r2SCAN gives an O atom (bonded to 1 In and 2 Ga; 2.68 Å from the defect) at an O vacancy (charge 0; the missing O was bonded to 3 Ga; nearest metals Ga at 1.5 Å, Ga at 1.6 Å, Ga at 2.6 Å, Ga at 3.5 Å and Zn at 3.5 Å) in amorphous 1:4:1 indium-gallium-zinc oxide (remark: such values missed their lab check; a learned potential made the glass) a ¹⁷O quadrupolar coupling constant C_Q of 4.35 MHz and an electric field gradient asymmetry parameter of 0.75.
HSE06 on r2SCAN geometries predicts that an O atom (neighbours Ga at 1.84 Å (which has 4 O), Ga at 1.87 Å (4 O), Ga at 1.97 Å (5 O); 3.14 Å from the defect) at an O vacancy (charge +2; the missing O was bonded to 3 Ga; nearest metals Ga at 1.5 Å, Ga at 2.0 Å, Ga at 2.8 Å, Ga at 3.0 Å and Ga at 3.4 Å) in Ga-Zn-O in the amorphous phase (Ga:Zn at. ratio 5:1) (remark: such values missed their lab check; a learned potential made the glass) has a ¹⁷O quadrupolar coupling constant C_Q of 6.27 MHz and an electric field gradient asymmetry parameter of 0.13.
r2SCAN with semicore states predicts that an O atom (bonded to 2 In and 1 Ga at 1.82 to 2.35 Å) in In-Ga-O in the amorphous phase (In:Ga at. ratio 1:5) (defect-free, quenched sample 8) (remark: such values missed their lab check; a learned potential made the glass) has a ¹⁷O quadrupolar coupling constant C_Q of 4.32 MHz.
r2SCAN predicts that an O atom (bonded to 1 In and 2 Ga; 3.05 Å from the defect) at an O vacancy (charge 0; the missing O was bonded to 1 In and 2 Ga; nearest metals In at 1.6 Å, Ga at 1.7 Å, Ga at 2.4 Å, Ga at 3.2 Å and Ga at 3.7 Å) in In-Ga-O in the amorphous phase (In:Ga at. ratio 1:2) (remark: such values missed their lab check; a learned potential made the glass) has a ¹⁷O quadrupolar coupling constant C_Q of 5.83 MHz and an electric field gradient asymmetry parameter of 0.56.
r2SCAN with semicore states gives an O atom (bonded to 4 In at 2.07 to 2.42 Å) in In-Ga-O in the amorphous phase (In:Ga at. ratio 2:1) (defect-free, quenched sample 5) (remark: such values missed their lab check; a learned potential made the glass) a ¹⁷O quadrupolar coupling constant C_Q of -3.44 MHz.
LAK on r2SCAN geometries predicts that an O atom (bonded to 1 In, 2 Ga and 1 Zn; 3.18 Å from the defect) at interstitial H (charge -1; as a hydroxyl; nearest metals Zn at 2.5 Å, Zn at 2.5 Å, In at 2.7 Å, Ga at 2.7 Å and Zn at 3.2 Å) in amorphous 2:1:3 indium-gallium-zinc oxide (remark: such values missed their lab check; a learned potential made the glass; it may ionize in a larger cell; metals trap two of the electrons, and in HSE06 such forms are almost never as stable as charge +1) has a ¹⁷O quadrupolar coupling constant C_Q of -1.30 MHz.
r2SCAN gives an O atom (bonded to 1 In and 3 Zn; 2.70 Å from the defect) at interstitial H (charge +1; as a hydroxyl; nearest metals Zn at 2.2 Å, Zn at 2.4 Å, Zn at 2.4 Å, Zn at 2.7 Å and In at 2.7 Å) in In-Zn-O in the amorphous phase (In:Zn at. ratio 1:5) (remark: such values missed their lab check; a learned potential made the glass; includes a lasting rearrangement of the glass) a ¹⁷O quadrupolar coupling constant C_Q of -3.11 MHz and an electric field gradient asymmetry parameter of 0.33.
r2SCAN gives an O atom (bonded to 2 In, 1 Ga and 1 Zn; to 1 In, 1 Ga and 1 Zn without the defect; 2.83 Å from the defect) at an O vacancy holding one H (charge -1; as H on metal; the missing O was bonded to 2 In and 2 Zn; nearest metals Zn at 1.7 Å, In at 2.2 Å, Zn at 2.3 Å, In at 2.6 Å and Zn at 3.7 Å) in amorphous 3:1:1 indium-gallium-zinc oxide (remark: such values missed their lab check; a learned potential made the glass; it may ionize in a larger cell; metals trap two of the electrons, and in HSE06 such forms are almost never as stable as charge +1) a ¹⁷O quadrupolar coupling constant C_Q of 1.56 MHz and an electric field gradient asymmetry parameter of 0.61.